Simulation summary

Task: estimate the PBEsol result for PdSn4 [Ccce] (+2% uniaxial strain along [100]).
Answer: energy relative to the unstrained cell 2.789 meV/atom and uniaxial stress, positive in tension 1.703 GPa

Q: What does PET-OMat-S (machine-learned potential) give for tetragonal CuGaSnSe4 (copper gallium tin selenide) [I-4] (-1% (001) biaxial strain)?
A: The energy relative to the unstrained cell is 0.758 meV/atom and the mean in-plane stress, positive in tension is -0.479 GPa.

Task: estimate the SevenNet-l3i5 (machine-learned potential) result for monoclinic KAgHgS2 (potassium silver mercury sulfide) [C2/m] (-3% (010) biaxial strain).
Answer: energy relative to the unstrained cell 5.922 meV/atom and mean in-plane stress, positive in tension -1.147 GPa

Q: What does PET-OMat-S (machine-learned potential) give for monoclinic Sr2Ca4SeTe5 [C2/m] (+2% uniaxial deformation along [010])?
A: The energy relative to the unstrained cell is 2.114 meV/atom and the uniaxial stress, positive in tension is 1.001 GPa.

Task: estimate the PET-OMat-S (machine-learned potential) result for AuAg2Sn4 [C2/m] (+3% biaxial strain in the (001) plane, other dimensions held).
Answer: energy relative to the unstrained cell 14.94 meV/atom and mean in-plane stress, positive in tension 3.088 GPa

Q: What does PET-OMAD-S (machine-learned potential) give for NaLaTi2O6 [P4/mmm] (+2% biaxial strain in the (100) plane)?
A: The energy relative to the unstrained cell is 9.901 meV/atom and the mean in-plane stress, positive in tension is 6.663 GPa.

Task: estimate the r²SCAN result for In6P3AsSb2 [P3m1] (-1% uniaxial strain along [0001]).
Answer: energy relative to the unstrained cell 0.860 meV/atom and uniaxial stress, positive in tension -0.939 GPa

Task: estimate the MACE-MPA-0 (machine-learned potential) result for Pb4MnSe2Te3 [I4mm] (+2.4% biaxial strain in the (001) plane) (remark: not the ground state).
Answer: energy relative to the unstrained cell 10.36 meV/atom and mean in-plane stress, positive in tension 2.078 GPa

Task: estimate the SevenNet-0 (machine-learned potential) result for monoclinic Mg2CrTaN4 (magnesium chromium tantalum nitride) [P2/m] (-0.75% uniaxial deformation along [100]).
Answer: energy relative to the unstrained cell 0.455 meV/atom and uniaxial stress, positive in tension -1.846 GPa

Task: estimate the r²SCAN result for cubic Ag15P4S16Cl3 [I-43d] ((110) in-plane biaxial strain of +3%, no out-of-plane cell relaxation).
Answer: energy relative to the unstrained cell 13.12 meV/atom and mean in-plane stress, positive in tension 3.012 GPa

Q: What does MACE-MPA-0 (machine-learned potential) give for orthorhombic W-Mo compound W3Mo4 [Fmm2] (+1.6% uniaxial deformation along [001])?
A: The energy relative to the unstrained cell is 4.146 meV/atom and the uniaxial stress, positive in tension is 5.205 GPa.

Q: What does PET-MAD-S 1.6 (machine-learned potential) give for orthorhombic BaAg2SiO3Se [Cmm2] (+2% (100) biaxial strain)?
A: The energy relative to the unstrained cell is 3.871 meV/atom and the mean in-plane stress, positive in tension is 1.689 GPa.

Q: What does r²SCAN give for orthorhombic AgC2N3 [Pnma] ((100) in-plane biaxial strain of +2.4%, no out-of-plane cell relaxation)?
A: The energy relative to the unstrained cell is 0.401 meV/atom and the mean in-plane stress, positive in tension is 0.550 GPa.

Task: estimate the r²SCAN+D3(BJ) result for trigonal Nb3TeI7 [P3m1] (+0.8% uniaxial deformation along [11-20]).
Answer: energy relative to the unstrained cell 0.457 meV/atom and uniaxial stress, positive in tension 0.625 GPa

Q: What does PET-OMat-S (machine-learned potential) give for orthorhombic SrRuO3 (sheared by +0.75% between the [100] and [010] axes)?
A: The energy relative to the unstrained cell is 0.139 meV/atom and the shear stress is 0.493 GPa.

Q: What does SevenNet-0 (machine-learned potential) give for ScCu3O6 [Cmmm] (-1.5% uniaxial strain along [010], other dimensions held)?
A: The energy relative to the unstrained cell is 2.035 meV/atom and the uniaxial stress, positive in tension is -4.253 GPa.

Q: What does PET-MAD-S 1.6 (machine-learned potential) give for tetragonal Co-Ru-Cu-Al compound CoRuCuAl2 [P4mm] (sheared by +5.4% between the [001] and [100] axes)?
A: The energy relative to the unstrained cell is 14.65 meV/atom and the shear stress is 7.090 GPa.

Task: estimate the MACE-MPA-0 (machine-learned potential) result for rhombohedral Mn2PdNiSb2 (manganese palladium nickel antimonide) [R3m] (+2% (0001) biaxial strain).
Answer: energy relative to the unstrained cell 7.096 meV/atom and mean in-plane stress, positive in tension 2.986 GPa

Q: What does EAM (force field) give for orthorhombic W-Mo compound W2Mo [Cmcm] (+1.6% (001) biaxial strain)?
A: The energy relative to the unstrained cell is 12.50 meV/atom and the mean in-plane stress, positive in tension is 7.652 GPa.

Q: What does MACE-MPA-0 (machine-learned potential) give for tetragonal Sr4Li3AgTe4F4 [I-42m] (under uniaxial strain of -3% in the [110] direction, other dimensions fixed)?
A: The energy relative to the unstrained cell is 5.815 meV/atom and the uniaxial stress, positive in tension is -2.795 GPa.

Task: estimate the GFN1-xTB (tight binding) result for GaAl5P4As2 [Cm] (-1% biaxial strain in the (001) plane).
Answer: energy relative to the unstrained cell 1.616 meV/atom and mean in-plane stress, positive in tension -1.225 GPa

Q: What does SOGGA give for CdHg2ZnTe4 [I-4] (-1.6% biaxial strain in the (001) plane)?
A: The energy relative to the unstrained cell is 2.521 meV/atom and the mean in-plane stress, positive in tension is -0.755 GPa.

Task: estimate the MACE-MPA-0 (machine-learned potential) result for rhombohedral Pd6BiAs (palladium bismuth arsenide) [R-3m] (+0.75% uniaxial deformation along [0001]).
Answer: energy relative to the unstrained cell 0.418 meV/atom and uniaxial stress, positive in tension 1.042 GPa

Q: What does r²SCAN+D3(BJ) give for monoclinic C6H2F4O2 [P2_1/c] ((010) in-plane biaxial strain of +3%, no out-of-plane cell relaxation)?
A: The energy relative to the unstrained cell is 2.560 meV/atom and the mean in-plane stress, positive in tension is 1.175 GPa.